Q: What does r²SCAN with independent particles and HSE06's gap give for Pb$_{2}$OF$_{2}$ [P4$_{2}$/nmc]?
A: The Abbe no. is 20.5, the difference in optical absorption threshold between polarizations is 0.20 eV, the high-frequency dielectric constant ε$_{∞}$ in the independent-particle approximation is 4.00, the maximum theoretical power conversion efficiency (PCE) of a solar absorber layer 500 nm thick is 0.0 % and the abs. coeff. (589 nm) is 0.00 per μm.

Task: estimate the r²SCAN with independent particles and HSE06's gap result for Zn$_{2}$NiTa$_{2}$O$_{8}$ [C2/c].
Answer: Abbe no. 44.7, difference in optical absorption threshold between polarizations 0.07 eV, high-frequency dielectric constant ε$_{∞}$ in the independent-particle approximation 4.06, maximum theoretical power conversion efficiency (PCE) of a solar absorber layer 30 nm thick 0.0 % and abs. coeff. (589 nm) 0.00 per μm

Q: What does r²SCAN+rVV10 with independent particles and HSE06's gap give for CuZn$_{2}$AlS$_{4}$ [I$\bar{4}$2m]?
A: The Abbe no. is 18.8, the difference in optical absorption threshold between polarizations is 0.13 eV, the high-frequency dielectric constant ε$_{∞}$ in the independent-particle approximation is 5.40, the maximum theoretical power conversion efficiency (PCE) of a solar absorber layer 500 nm thick is 2.4 % and the abs. coeff. (589 nm) is 0.00 per μm.

Task: estimate the r²SCAN with independent particles and HSE06's gap result for K2Zn3Se4 [Ibam].
Answer: Abbe no. 12.7, difference in optical absorption threshold between polarizations 0.07 eV and high-frequency dielectric constant ε$_{∞}$ in the independent-particle approximation 4.99

Q: What does r²SCAN with independent particles and HSE06's gap give for Mg$_{2}$ZnTe$_{3}$ [Cmc2$_{1}$]?
A: The Abbe no. is 10.1, the difference in optical absorption threshold between polarizations is 0.01 eV, the high-frequency dielectric constant ε$_{∞}$ in the independent-particle approximation is 5.78, the maximum theoretical power conversion efficiency (PCE) of a solar absorber layer 500 nm thick is 4.7 % and the abs. coeff. (589 nm) is 0.00 per μm.

Q: What does r²SCAN with independent particles and G0W0's gap give for GaAl2N3 [Cm]?
A: The Abbe no. is 44.7, the difference in optical absorption threshold between polarizations is 0.07 eV, the high-frequency dielectric constant ε$_{∞}$ in the independent-particle approximation is 4.10, the maximum theoretical power conversion efficiency (PCE) of a solar absorber layer 500 nm thick is 0.0 % and the abs. coeff. (589 nm) is 0.00 per μm.

Q: What does r²SCAN with independent particles and HSE06's gap give for GaTiTaO$_{6}$ [P4$_{2}$nm]?
A: The Abbe no. is 24.3, the difference in optical absorption threshold between polarizations is 0.12 eV, the high-frequency dielectric constant ε$_{∞}$ in the independent-particle approximation is 4.89, the maximum theoretical power conversion efficiency (PCE) of a solar absorber layer 500 nm thick is 0.0 % and the abs. coeff. (589 nm) is 0.00 per μm.

Task: estimate the r²SCAN with independent particles and HSE06's gap result for LiBiSi$_{2}$O$_{6}$ [C2/c].
Answer: Abbe no. 40.9, difference in optical absorption threshold between polarizations 0.57 eV, high-frequency dielectric constant ε$_{∞}$ in the independent-particle approximation 3.35, maximum theoretical power conversion efficiency (PCE) of a solar absorber layer 500 nm thick 0.0 % and abs. coeff. (589 nm) 0.00 per μm

Task: estimate the r²SCAN with independent particles and HSE06's gap result for hexagonal YGaO$_{3}$ [P6$_{3}$cm].
Answer: Abbe no. 43.6, difference in optical absorption threshold between polarizations 0.14 eV, high-frequency dielectric constant ε$_{∞}$ in the independent-particle approximation 3.63, maximum theoretical power conversion efficiency (PCE) of a solar absorber layer 500 nm thick 0.0 % and abs. coeff. (589 nm) 0.00 per μm

Task: estimate the r²SCAN with independent particles and HSE06's gap result for La2MgTiO6 [P21/c].
Answer: Abbe no. 33.8, difference in optical absorption threshold between polarizations 0.15 eV, high-frequency dielectric constant ε$_{∞}$ in the independent-particle approximation 4.43, maximum theoretical power conversion efficiency (PCE) of a solar absorber layer 500 nm thick 0.0 % and abs. coeff. (589 nm) 0.00 per μm

Task: estimate the r²SCAN with independent particles and HSE06's gap result for 4H-ZnS.
Answer: Abbe no. 20.1, difference in optical absorption threshold between polarizations 0.04 eV, high-frequency dielectric constant ε$_{∞}$ in the independent-particle approximation 5.20, maximum theoretical power conversion efficiency (PCE) of a solar absorber layer 500 nm thick 1.5 % and abs. coeff. (589 nm) 0.00 per μm
Measurements on ZnS (phase not stated) find an electronic permittivity of 5.13 (square of refractive index).

Task: estimate the r²SCAN with independent particles and HSE06's gap result for Ba$_{2}$Mg$_{3}$H$_{10}$ [C2/m].
Answer: Abbe no. 20.1, difference in optical absorption threshold between polarizations 0.10 eV, high-frequency dielectric constant ε$_{∞}$ in the independent-particle approximation 3.85, maximum theoretical power conversion efficiency (PCE) of a solar absorber layer 500 nm thick 0.0 % and abs. coeff. (589 nm) 0.00 per μm

Q: What does r²SCAN with independent particles and HSE06's gap give for orthorhombic perovskite SrZrO$_{3}$ [Pnma]?
A: The Abbe no. is 38.6, the difference in optical absorption threshold between polarizations is 0.03 eV, the high-frequency dielectric constant ε$_{∞}$ in the independent-particle approximation is 3.93, the maximum theoretical power conversion efficiency (PCE) of a solar absorber layer 500 nm thick is 0.0 % and the abs. coeff. (589 nm) is 0.00 per μm.

Task: estimate the r²SCAN with independent particles and G0W0's gap result for MgGa2GeN4 [I-42m].
Answer: Abbe no. 29.2, difference in optical absorption threshold between polarizations 0.05 eV, high-frequency dielectric constant ε$_{∞}$ in the independent-particle approximation 4.60, maximum theoretical power conversion efficiency (PCE) of a solar absorber layer 500 nm thick 0.2 % and abs. coeff. (589 nm) 0.00 per μm

Task: estimate the an independent-particle absorption spectrum (r²SCAN, shifted to HSE06's gap) result for Rb$_{2}$S [Pnma].
Answer: Abbe no. 14.7, E(α = 1 μm⁻¹) 3.36 eV, independent-particle birefringence Δn in the long-wavelength limit 0.018, difference in optical absorption threshold between polarizations 0.15 eV, zero-frequency IPA refractive index n(0) 1.85 and high-frequency dielectric constant ε$_{∞}$ in the independent-particle approximation 3.44

Q: What does r²SCAN+U+rVV10 with independent particles and r²SCAN+U+rVV10's gap give for K3Mo2Br9 [P63/m]?
A: The Abbe no. is 15.0 and the high-frequency dielectric constant ε$_{∞}$ in the independent-particle approximation is 3.82.

Q: What does r²SCAN with independent particles and HSE06's gap give for LaGaOS$_{2}$ [Pbcm]?
A: The Abbe no. is 16.4, the difference in optical absorption threshold between polarizations is 0.48 eV, the high-frequency dielectric constant ε$_{∞}$ in the independent-particle approximation is 5.90, the maximum theoretical power conversion efficiency (PCE) of a solar absorber layer 500 nm thick is 2.2 % and the abs. coeff. (589 nm) is 0.00 per μm.

Task: estimate the r²SCAN with independent particles and HSE06's gap result for TiBaOF₄ [#57].
Answer: Abbe no. 37.1, difference in optical absorption threshold between polarizations 0.65 eV, high-frequency dielectric constant ε$_{∞}$ in the independent-particle approximation 2.99, maximum theoretical power conversion efficiency (PCE) of a solar absorber layer 500 nm thick 0.0 % and abs. coeff. (589 nm) 0.00 per μm